Simulation summary

Q: What does r²SCAN give for solute Au atoms in tungsten disilicide (I4/mmm, tetragonal) (chemical potentials bounded by the elemental phases or spontaneous vacancy formation, competing compounds not considered) (remark: this method missed its lab check; may not be converged with the cell's size; this route is in doubt)?
A: The Q (V_W mechanism, equilibrium, W-rich, from the most stable site) is 11.68 eV, the activation energy for Si-vacancy-mediated diffusion at equilibrium under W-rich conditions, referenced to the most stable site is 2.52 eV, the activation energy for W-vacancy-mediated diffusion at equilibrium under Si-rich conditions, referenced to the most stable site is 9.34 eV and the Q (V_Si mechanism, equilibrium, Si-rich, from the most stable site) is 2.99 eV.

Task: estimate the RPBE on r2SCAN geometries result for solute Ni atoms in ditungsten carbide (P-31m, trigonal) (chemical potentials bounded by the elemental phases or spontaneous vacancy formation, competing compounds not considered) (remark: the same calculation in r2SCAN missed its lab check).
Answer: Q (V_W mechanism, equilibrium, W-rich, from the most stable site) 3.89 eV and activation energy for W-vacancy-mediated diffusion at equilibrium under C-rich conditions, referenced to the most stable site 3.84 eV